compound	space group	case	method	remark	E_surf [J/m^2]
ScPtPdIn	F-43m	(110) face, 9.2 Å thick film	DFT (PBEsol)	-	1.29
MgHg4Te5	R3m	(010) surface, 6.9 Å film	DFT (PBEsol)	doubtful: the cell's symmetry or starting geometry may have kept it from a lower structure	0.23
TaWSi4	P4/mmm	(110) face, 11.4 Å thick film	DFT (PBEsol)	-	2.54
KTlSe3	Cmc21	(110) face, 18.0 Å thick film	PET-MAD-S 1.6+D3(BJ) (machine-learned potential)	-	0.33
GaAl4N2As3	R3m	(11-20) face, 7.3 Å thick film	HSE06 hybrid DFT	doubtful: it includes the strain energy of another functional's geometry	0.04
BaSe3	Cmcm	(001) face, 11.7 Å thick film	DFT-LDA	doubtful: it includes the strain energy of another functional's geometry	0.32
SrRh2Al2	P4/nmm	(100) face, 8.6 Å thick film	DFT-LDA	doubtful: it includes the strain energy of another functional's geometry	1.60
Cr3N2	R-3c	(0001) face, 7.1 Å thick film	r2SCAN meta-GGA	-	2.18